{"formula": "Ti₂ZnO(001) slab", "sg": "Cmcm", "case": "t_film = 4.1 Å", "xc": "DFT (LDA)", "DOS within ~0.2 eV of E_F [states/eV per atom]": 0.996}
{"formula": "Y3Zn2Al3", "sg": "Cmcm", "case": "(010) surface, 10.5 Å film", "xc": "r²SCAN+D3(BJ)-ATM", "DOS within ~0.2 eV of E_F [states/eV per atom]": 0.501}
{"formula": "CoCu₃Al₄", "sg": "P4/mmm", "xc": "DFT-PBEsol", "DOS within ~0.2 eV of E_F [states/eV per atom]": 0.328, "DOS spin polarization near E_F [%]": -8.86, "arithmetic mean of the Voigt and Reuss shear moduli [GPa]": 69.72, "modulus of elasticity (Hill average) [GPa]": 179.9, "elastic stiffness coefficient c11 [GPa]": 208.7, "elastic stiffness coefficient c12 [GPa]": 112.7}
{"formula": "La₄Pd₂Ag₅(100) slab", "sg": "P2/m", "case": "t_film = 22.1 Å", "xc": "mTASK", "DOS within ~0.2 eV of E_F [states/eV per atom]": 0.593}
{"formula": "BaMgCuAs₂", "sg": "I4̄m2", "xc": "OFR2", "DOS within ~0.2 eV of E_F [states/eV per atom]": 0.503}
{"formula": "WCr₅(110) slab", "sg": "C2/m", "case": "t_film = 11.0 Å", "xc": "DFT-HSE06", "DOS within ~0.2 eV of E_F [states/eV per atom]": 0.526}
{"formula": "Ti₂Nb", "case": "(001) film, approx. thickness 13 Å, Hf instead of the outermost Ti", "xc": "PBEsol+SOC", "DOS within ~0.2 eV of E_F [states/eV per atom]": 1.565}
{"formula": "Sr₈Ag(001) slab", "sg": "I4/mmm", "case": "t_film = 8.8 Å", "xc": "DFT-PBEsol", "remark": "doubtful", "DOS within ~0.2 eV of E_F [states/eV per atom]": 1.139}
{"formula": "Ta₃Nb₄Mn", "sg": "P4/mmm", "xc": "HISS", "remark": "doubtful: the cells may be in different spin or electronic states, so their differences needn't come from the stated change", "DOS within ~0.2 eV of E_F [states/eV per atom]": 0.893}
{"formula": "SrIr₄Ga₂Ge₄", "case": "(001) film, thickness ≈ 9 Å, indices referred to the ordered cell, Pb substituted for the outermost Ge", "xc": "DFT-PBEsol", "DOS within ~0.2 eV of E_F [states/eV per atom]": 0.405}
{"formula": "Pd₇Al₃(110) slab", "sg": "C2/m", "case": "t_film = 15.4 Å", "xc": "DFT-r2SCAN", "DOS within ~0.2 eV of E_F [states/eV per atom]": 0.329}
{"formula": "W2CoPt", "sg": "I4/mmm", "xc": "DFT-r2SCAN", "DOS within ~0.2 eV of E_F [states/eV per atom]": 0.657, "⟨v_F⟩ [10⁵ m/s]": 4.969}
{"formula": "LaZr₈(001) slab", "sg": "I4/mmm", "case": "t_film = 6.8 Å", "xc": "TASK", "DOS within ~0.2 eV of E_F [states/eV per atom]": 1.328}
{"formula": "Hf₃MoRu₂(110) slab", "sg": "P4/mmm", "case": "t_film = 4.5 Å", "xc": "DFT-HSE06", "DOS within ~0.2 eV of E_F [states/eV per atom]": 0.605}
{"formula": "NiAgAl₂", "sg": "P4/mmm", "xc": "DFT-PBEsol", "DOS within ~0.2 eV of E_F [states/eV per atom]": 0.239, "⟨v_F⟩ [10⁵ m/s]": 9.463, "arithmetic mean of the Voigt and Reuss shear moduli [GPa]": 52.06, "modulus of elasticity (Hill average) [GPa]": 138.3, "elastic stiffness coefficient c11 [GPa]": 200.7, "elastic stiffness coefficient c12 [GPa]": 102.3}
{"formula": "MgTm", "sg": "Pm3̄m", "xc": "r²SCAN-L", "DOS within ~0.2 eV of E_F [states/eV per atom]": 4.142, "⟨v_F⟩ [10⁵ m/s]": 0.992, "DOS spin polarization near E_F [%]": -78.57, "largest local magnetic moment (spin contribution) [μB]": 1.407}
{"formula": "Ta₃S₄(0001) slab", "sg": "P6₃/m", "case": "t_film = 8.3 Å", "xc": "DFT-HSE06", "DOS within ~0.2 eV of E_F [states/eV per atom]": 0.378}
{"formula": "Ba₂SrReO₆(010) slab", "sg": "C2/m", "case": "t_film = 8.9 Å", "xc": "DFT-PBEsol", "remark": "doubtful: the average over energy may be far from the value at the Fermi level itself, and can even change the other way", "DOS within ~0.2 eV of E_F [states/eV per atom]": 0.488}
{"formula": "CeRuSi₃(100) slab", "sg": "I4mm", "case": "t_film = 4.1 Å", "xc": "DFT-PBEsol", "DOS within ~0.2 eV of E_F [states/eV per atom]": 1.551}
{"formula": "Y2GeSb", "sg": "Cmcm", "case": "(001) surface, 8.2 Å film", "xc": "DFT (LDA)", "DOS within ~0.2 eV of E_F [states/eV per atom]": 0.476}
{"formula": "RbCo₃O₆(010) slab", "sg": "C2/m", "case": "t_film = 4.2 Å", "xc": "DFT-PBEsol", "DOS within ~0.2 eV of E_F [states/eV per atom]": 0.657, "DOS spin polarization near E_F [%]": -56.02, "largest local magnetic moment (spin contribution) [μB]": 1.752}
{"formula": "CoNi₂Au₃Sn₆(100) slab", "sg": "C2/m", "case": "t_film = 19.0 Å", "xc": "DFT-PBEsol", "DOS within ~0.2 eV of E_F [states/eV per atom]": 0.580}
{"formula": "GaSb", "sg": "I4̄m2", "xc": "DFT-PBEsol", "DOS within ~0.2 eV of E_F [states/eV per atom]": 0.386, "⟨v_F⟩ [10⁵ m/s]": 12.21}
{"formula": "LaPt2Ga", "sg": "P63/mmc", "case": "(11-20) surface, 10.9 Å film", "xc": "HISS", "DOS within ~0.2 eV of E_F [states/eV per atom]": 0.394}